DFT results

Compound	Case	Functional	Remark	Result
Si(100)-(2×1), with one F on each dimer atom	etch step F2(g) → F (on a further Si) + F (on the site's neighbour Ge and the site's own Si), with the surface's Ge-Si (the named bond) parted (the first reaction of F2 near the Si-Ge back bond of (*Ge)(*Si)(*SiF)SiF; Ge in place of one of the site's Si neighbours), 1.18 nm² cell	r2SCAN+rVV10	its k-points omit Γ, so the gap may be too wide	highest occupied level of the slab (before the step, relative to vacuum) -6.74 eV; lowest unoccupied level of the slab (before the step, relative to vacuum) -5.31 eV
(101) surface of α-cristobalite SiO2 with 4.9 Q³ silanols per nm²	reaction O-H* + O-SiH3* → (O)2SiH2* + H2 (later ligand exchange; following O-H* + SiH3(NiPr2) → O-SiH3* + HNiPr2; the grafted Si is bonded to one O of the surface), 1.63 nm² cell	r2SCAN+rVV10	-	highest occupied level of the slab (after the step, with any gaseous product gone, relative to vacuum) -8.04 eV; lowest unoccupied level of the slab (after the step, with any gaseous product gone, relative to vacuum) -1.47 eV; change in the cell's outward dipole (after the step, with any gaseous product gone, from the surface before the step) -0.01 e Å
β-Si3N4(0001) with 6.0 NH2 and 6.0 NH per nm²	reaction N-H* + Ge(OMe)4 → N-Ge(OMe)3* + MeOH (first ligand exchange), 1.50 nm² cell	r2SCAN+rVV10	-	highest occupied level of the slab (after the step, with any gaseous product gone, relative to vacuum) -4.28 eV; lowest unoccupied level of the slab (after the step, with any gaseous product gone, relative to vacuum) -0.58 eV; change in the cell's outward dipole (after the step, with any gaseous product gone, from the surface before the step) -0.03 e Å
Br-Ge(100) surface (2×1, 1 Br on each dimer atom)	etch step (*Ge)2(*GeBr)GeBr + HCl(g) → (*Ge)2GeBrCl + *GeHBr (HCl breaking the Ge-Ge dimer bond), 1.28 nm² cell	r2SCAN+rVV10	its k-points omit Γ, so the gap may be too wide	highest occupied level of the slab (before the step, relative to vacuum) -6.04 eV; lowest unoccupied level of the slab (before the step, relative to vacuum) -4.78 eV